First-principles data

Pt₇Ag [Fm-3m, No. 225] / DFT (PBEsol) / atomic volume 15.1 A^3/atom
NbMo₂W [Ama2, No. 40] / PET-OMat-S (machine-learned potential) / bulk modulus B0 231 GPa
Zr₂Te₃SeCl₄ [Cm, No. 8] / r²SCAN+D3(BJ) / mass per unit volume 4.659 g/cm³ / average nearest-neighbor distance 2.573 Å / lattice constant a 6.611 Å / length of lattice vector b 12.61 Å / unit-cell edge length c 7.316 Å / angle β between the conventional lattice vectors a and c 113.3 deg
NaGeP [P3m1, No. 156] / DFT (PBEsol) / hole effective mass (harmonic mean over directions) 0.458 mₑ / Hill shear modulus 26.30 GPa / polycrystalline Young's modulus (Hill) 65.16 GPa / C11 110.0 GPa / C12 23.97 GPa
YIr₂B₂C [I4/mmm, No. 139] / PET-OMat-S (machine-learned potential) / lowest zone-centre optic mode frequency (negative when imaginary) 88.05 cm^-1
In2Al2PSb3 [R3m], -3% biaxial strain in the (0001) plane / DFT (PBEsol) / density of states within about 0.2 eV of the Fermi energy 0.095 states/eV per atom / strain energy Es 17.96 meV/atom / mean biaxial stress (tension positive) -3.344 GPa
Pd₂CuAl [P4/mmm, No. 123] / DFT (PBEsol) / enthalpy of formation -0.64 eV/atom
HgCdSSe [R3m, No. 160] / DFT (r2SCAN) / enthalpy of formation -0.50 eV/atom
β-KrF2 [P42/mnm], at 1 GPa / rVV10 / atomic volume 18.7 A^3/atom
TaNb3Se8 [R3m] / HSE06+D3(BJ) / computed electronic band gap 0.00 eV
HfZrGe2O8 [Cm], at 15 GPa / DFT (PBEsol) / total (electronic + ionic) dielectric constant 11.4
LiAuTe [F-43m, No. 216] / hybrid DFT (HSE06) / computed electronic band gap 0.00 eV
Mg₂ZnO₃ [P4/nmm, No. 129], uniaxial [100] strain of +1.5% / DFT (PBEsol) / lowest zone-centre optic mode frequency (negative when imaginary) 110.8 cm^-1 / orientation-averaged phonon thermal conductivity at 300 K 12.58 W m-1 K-1 / 300 K lattice thermal conductivity (LTC) transverse to the c axis 14.27 W m-1 K-1 / κL along the c axis at 300 K 9.195 W m-1 K-1 / mean phonon thermal conductivity κph at 300 K, excluding phonon-isotope scattering 12.86 W m-1 K-1
V₃Mo₃Al₂C₄ [P3m1, No. 156] / MS1 (remark: doubtful: it includes the strain energy of another functional's geometry) / enthalpy of formation -0.21 eV/atom
NbBrCl [P3m1] / RPA@r²SCAN (remark: doubtful: the cells may be in different spin or electronic states, so their differences needn't come from the stated change) / enthalpy of formation -1.02 eV/atom
Sr2Bi2O7 [Imma], -2.4% uniaxial strain along [001], other dimensions held / hybrid DFT (HSE06) / computed electronic band gap 1.88 eV
Sr₂NbO₄ [I4/mmm, No. 139], lattice parameters set to Ba₂NbO₄ values / r²SCAN+rVV10 / density of states within about 0.2 eV of the Fermi energy 0.472 states/eV per atom
AgTlSe2 [R-3m], +2.4% biaxial strain in the (11-20) plane, other dimensions held / PET-MAD-S 1.6 (machine-learned potential) / lowest zone-centre optic mode frequency (negative when imaginary) 20.39 cm^-1
half-Heusler TaFeSb [F-43m], +2.4% biaxial strain in the (111) plane / PET-OMat-S (machine-learned potential) / atomic volume 18.0 A^3/atom
beta-MoB [Cmcm, No. 63], biaxially strained by +3.6% in the (100) plane / HSEsol / lowest zone-centre optic mode frequency (negative when imaginary) 184.5 cm^-1
CaMgZn₂Bi₂N₆ [P1, No. 1] / r²SCANh+SOC / computed electronic band gap 0.95 eV
K₂AuF [R-3m, No. 166] / DFT (PBEsol) / enthalpy of formation -1.32 eV/atom
Mg₂Zn₃STe₄ [R3m, No. 160] / PET-OMAD-S+D3(BJ) (machine-learned potential) / C44 12.62 GPa / ν_VRH 0.344 / longitudinal wave speed cL in a polycrystal 3.843 km/s / transverse acoustic velocity vT in polycrystalline form 1.876 km/s / θD from the mean sound velocity 209.1 K
Sc₂TiGaC [P4/mmm, No. 123] / LDA (VWN) / density of states within about 0.2 eV of the Fermi energy 0.492 states/eV per atom